Task: estimate the B2GP-PLYP-D3(BJ)//ωB97X-D3(BJ) result for the gas-phase ion-pair formation e⁻ + Se(NH2)(OtBu) → Se(NH2)⁻ + OtBu⁺ (rearranged) + e⁻ (remark: not checked against measurements).
Answer: thermochemical threshold at 0 K 6.82 eV

Q: What does r2SCAN-D4/SMD//B3LYP-D4 give for the aqueous cleavage of the Si-Ge bond of SiH-Ge at a corner of a ten-atom cage cut from silicon and capped with H, as on a (111) face, with Si elsewhere (a cluster model of SiGe) by HF (3 further explicit waters, etchant at 1 mol/L, associative path) (remark: this method missed its lab check; the change with temperature is unreliable; rough, as its top isn't a saddle; ωB97M-V's barriers for Ge and SiGe are far above those from measured etch rates)?
A: The log10 of the pseudo-first-order Eyring rate constant per bond in s⁻¹ at 80 °C and 1 mol/L etchant is -5.4.

Q: What does DD-PBE0 on HSE06 geometries give for Ta on Hf's site next to Y on Hf's site in monoclinic HfO2 (P21/c) (charge +1, spin 1/2, about C1 symmetry, nucleus: Y with 7 O at 2.16 to 2.37 Å, part of the defect, 2.37 Å from the atom with the most spin)?
A: The spin density integrated over the atom's Voronoi cell is -0.004 electrons.

Task: estimate the r2SCAN on HSE06 geometries result for the S$_{Si}$-Sn$_{Si}$ associate in diamond cubic Si (Fd$\bar{3}$m) (charge +1, spin 1/2, about C3v symmetry) (remark: probably depends on the cell's size).
Answer: sum of S atomic spin populations 0.04 electrons, sum of Si atomic spin populations 0.90 electrons and sum of Sn atomic spin populations 0.06 electrons

Q: What does transition-state theory on HSE06-D3(BJ)//r2SCAN+rVV10 give for the reaction O-H* + Si2Cl6 → O-Si(SiCl3)Cl2* + HCl (first ligand exchange; SiCl3 = trichlorosilyl) on non-crystalline InGaZnO$_{4}$ with 6.9 surface OH per nm² (1.16 nm² cell) (remark: r2SCAN+rVV10 missed its lab check on barriers; a barrierless path may exist; a higher saddle may lie on the way; a lower path may exist; one patch of a glass that a learned potential made)?
A: The log10 r (r in s⁻¹ per free site), from the gas phase at 1 Torr and 400 °C is 4.0.

Q: What does DFT-r2SCAN give for the Hf$_{Al}$-V$_{O}$ associate in α-Al$_{2}$O$_{3}$ (in its lowest form at each charge) (remark: the spin is unsure; not checked against measurements)?
A: The (0/-) charge transition level above the VBM is 5.74 eV, the pressure derivative of the (0/-1) level position above the valence-band maximum is 14 meV/GPa and the pressure coefficient of the (0/-1) transition level relative to the conduction band, as depth below the CBM is 36 meV/GPa.

Task: estimate the DFT-r2SCAN result for the bound C–vacancy pair, with the vacancy on the B site, in TiB$_{2}$ (P6/mmm) (remark: not checked against measurements).
Answer: log₁₀(N$_{vac}$/N$_{host}$) for a trapped C fraction of 0.5 at T = 100 °C -107.7, log₁₀(N$_{vac}$/N$_{host}$) for a trapped C fraction of 0.5 at T = 400 °C -59.5 and log₁₀(N$_{vac}$/N$_{host}$) for a trapped C fraction of 0.5 at T = 800 °C -37.1

Q: What does DFT-HSE06 give for Tc$_{Mg}$ in MgO (Fm$\bar{3}$m) (charge +1, spin 1, about D4h symmetry)?
A: The sum of Mg atomic spin populations is 0.01 electrons, the sum of O atomic spin populations is 0.35 electrons and the sum of Tc atomic spin populations is 1.64 electrons.

Task: estimate the ωB97M-V/C-PCM//B3LYP-D4 result for the aqueous cleavage of the Si-O bond of Si(C2H5)(CH3)2-OSiH3 (a cluster model of a silylated oxide or low-k film) by HF with H3O⁺ (3 further explicit waters, etchant at 1 mol/L, its parts already together, direct path with no adduct) (remark: this method missed its lab check).
Answer: ΔG of the reactant complex vs. separated reactants (25 °C) 34.7 kJ/mol, relative Gibbs energy of the TS at 25 °C (Si-F formation, Si-O cleavage and 3 H transfers, separated reactants = 0) 81.2 kJ/mol and product-complex free energy at 25 °C, referenced to the free reactants 12.0 kJ/mol

Q: What does DFT (LDA) give for polar o-HfO$_{2}$ co-doped on the cation sublattice with Si (3.12%) and Sn (3.12%) (stress-free, one quasi-random Hf30SiSnO64 cell, lowest unconstrained path found for polarization reversal in 32 formula units) (remark: not checked against measurements)?
A: The transition-state energy for polarization switching, relative to the initial polar state is 37.8 meV per formula unit.

Q: What does HISS give for the F$_{O}$-Mg$_{Si}$ associate in α-quartz SiO$_{2}$ (P3$_{2}$21) (net spin 0 μB at charge +1 and 1 μB at charge 0) (remark: it has rearranged away from the named sites; a lower electronic state was found; one vibration describes it poorly; such values missed their lab check)?
A: The Huang–Rhys factor S for relaxation in charge state +1 from the geometry of charge state 0 is 61, the effective phonon energy at charge +1, +1/0 configuration coordinate is 54 meV, the Huang–Rhys factor S for relaxation in charge state 0 from the geometry of charge state +1 is 210 and the effective phonon energy at charge 0, +1/0 configuration coordinate is 28 meV.

Q: What does LAK on r2SCAN geometries give for BP (space group F-43m) doped with Sn to 2.7×10²¹ cm⁻³ (6.25% substitution of B) (periodic array of neutral dopants, at the undoped r2SCAN lattice, no spin-orbit coupling) (remark: the same calculation in HSE06 missed its lab check)?
A: The calculated energy gap change of the dopant-free host with an equal number of excess electrons in a homogeneous neutralizing background is -0.022 eV, the optical effective mass m*$_{opt}$ of the dopant-free host with as many extra electrons and a uniform neutralizing background is 0.451 mₑ and the unscreened ω$_{p}$ of the jellium-compensated pristine host at equal electron concentration is 2.86 eV.

Task: estimate the r2SCAN ΔSCF on r2SCAN+rVV10 geometries result for a Mo atom (bonded to 2 O and 2 Cl, and to S of the surface) of intact adsorbed MoO2Cl2 on bare zinc-blende ZnS(110) (coverage 0.82 per nm²) (remark: its lab check passed, but had no case like this; its calibration, in a metal, may not carry over; less sure, as electrons probably drifted into a level that the hole pulls down; functionals disagree widely; less sure for a transition metal in a compound).
Answer: Mo 3d5/2 core-level binding energy (CLBE, from the surface's pre-adsorption vacuum level, aligned to one measured peak) 237.39 eV

Task: estimate the PBEsol on r2SCAN geometries result for Zn diffusion via vacancies in OsAl (Pm$\bar{3}$m) (on Al's site, paired with a vacancy of Al) (remark: the same calculation in r2SCAN missed its lab check; an upper bound).
Answer: E$_{a}$ for diffusion at constant c$_{v}$ 3.65 eV

Q: What does DFT-PBEsol give for the band of the torsion of CH3 bonded to three Mo (mixed with the rock of CH3 bonded to three Mo; one mode per cell) at the reacting site after the step AlMe3 → AlMe2* + Me* on pristine Mo(110) slab (1.1 nm² cell) (remark: such values missed their lab check in r2SCAN+rVV10; the product may have lower forms)?
A: The harmonic normal-mode frequency is 479 cm-1.

Q: What does HSE06 on r2SCAN+rVV10 geometries give for AlN in the flat-layer P6_3/mmc-type hexagonal structure (planarity imposed), with Mg on 12.5% and Ge on 12.5% of cation sites (stress-free, one quasi-random Al36Mg6Ge6N48 cell) (remark: this method missed its lab check)?
A: The calculated bandgap (counting any defect levels) is 3.45 eV.

Task: estimate the harmonic transition-state theory on RPBE//rev-vdW-DF2 result for the reaction Ir(acac)3* → Ir(CH3C(O)CC(CH3)O)(acac)2* + H* on Ir(211) precovered with 2.2 Si per nm² (1.82 nm² cell, acac: acetylacetonate) (remark: the barrier may be far too high, as the path may not begin at the reactant's lowest pose; may be too fast, as any rise to the separated fragments isn't counted; the reactant is unbound in this method, so this means little).
Answer: log10(k$_{f}$/s⁻¹) at 200 °C 3.2, log10(k$_{f}$/s⁻¹) at 300 °C 5.0 and log10(k$_{f}$/s⁻¹) at 400 °C 6.2

Task: estimate the DFT-HSE06 result for interstitial O near the interface of SiO2 on the polar faces of 4H-SiC (4.6 Å into the 4H-SiC from interface 1, the Si face, (0001), of 4H-SiC against SiO2, bonded to 1 C + 1 Si at charge 0, bonded to 3 Si at charge -2, Fermi level at the VBM of 4H-SiC, against O2 molecules) (remark: one site in one model; a charge may be bound only by the small cell; not checked against measurements).
Answer: defect formation energy in charge state -1 3.91 eV

Q: What does LC-ωPBE-D3(BJ)/SMD//B3LYP-D4 give for Ge-Ge bond oxidation by HO$_{2}$⁻ in water (Ge cluster model GeH$_{2}$(GeH$_{3}$)-GeH$_{3}$) (no further explicit waters, etchant at 1 mol/L, one-step oxidation) (remark: this method missed its lab check; with so few waters the separated reactants lie too high, so the etchant seems too reactive)?
A: The ΔG of the reactant complex vs. separated reactants (25 °C) is 25.1 kJ/mol, the Gibbs energy of the transition state relative to the separated reactants (2 Ge-O bonds form, Ge-Ge breaks and O-O breaks, 25 °C) is 114.8 kJ/mol and the product-complex free energy at 25 °C, referenced to the free reactants is -322.3 kJ/mol.

Task: estimate the RPBE on r2SCAN+rVV10 geometries result for a shorted capacitor of polar (Pca21) Hf0.5Zr0.5O2 (001) between Mo(110) electrodes (8 cation planes thick, ordered alloy, bcc Mo strained to fit the film, abrupt single-domain model, polarization counted from cubic fluorite, with Pt in place of the metal of the electrode's first plane at its top interface, polarized away from the top interface) (remark: not checked against measurements; an electrode reconstructed).
Answer: through-thickness electric field in the film (positive along P, negative against it) -3.8 MV/cm

Task: estimate the PBEsol on rescaled r2SCAN geometries result for S bound to a monovacancy in Ru (P6$_{3}$/mmc) (vacancies in equilibrium, under 1 bar each of H2S and H2, if no compound forms) (remark: not checked against measurements).
Answer: log10 of the equilibrium concentration of dissolved S in atoms per host atom at 100 °C -25.2, log10 of the equilibrium concentration of dissolved S in atoms per host atom at 400 °C -14.5 and log10 of the equilibrium concentration of dissolved S in atoms per host atom at 800 °C -9.3

Q: What does r2SCAN ΔSCF on r2SCAN+rVV10 geometries give for an N atom (bonded to 2 C and Zr, and to Zr of the surface; one of 2 alike) of intact adsorbed Zr(NEtMe)4 on hydroxyl-covered monoclinic ZrO$_{2}$($\bar{1}$11) with a bridging OH density of 4.5 × 10¹⁴ cm⁻² (coverage 0.75 per nm²) (remark: its lab check passed, but had no case like this; a bond of the surface opens)?
A: The N 1s core-level binding energy (CLBE, from the surface's pre-adsorption vacuum level, aligned to one measured peak) is 402.19 eV.

Task: estimate the r2SCAN+rVV10 result for the band of the symmetric Rh-C stretch of CH bonded to two C and Rh (mixed with the skeletal bend at CH bonded to two C and Rh; 2 modes per cell) at the reacting site before the step C5H5* + H* → CpH (earlier: CpH dissociates at a bond to H) on bare Rh(111) (1.0 nm² cell) (remark: not checked against measurements).
Answer: out-of-plane IR intensity per cell 1.0 km/mol

Task: estimate the PBEsol ΔSCF on r2SCAN+rVV10 geometries result for a Ti atom (in C6H18N3Ti; bonded to 3 N, and to O of the surface) of the adsorbed product of the step O-H* + Ti(NMe2)4 → O-Ti(NMe2)3* + HNMe2 on Si0.5Ge0.5(100), with OH on each dimer's Si and H on its Ge, on alternate sides of the row (coverage 0.82 per nm²) (remark: its lab check passed, but had no case like this; one random arrangement of the alloy; its calibration, in a metal, may not carry over; the product may have lower forms; less sure, as electrons probably drifted into a level that the hole pulls down; less sure for a transition metal in a compound).
Answer: Ti 2p3/2 core-level binding energy (CLBE, from the surface's pre-adsorption vacuum level, aligned to one measured peak) 459.82 eV